Calculated properties

BaMgSiS4 (Ama2)
functional: r²SCAN+rVV10
volume per atom: 25.5 Å^3/atom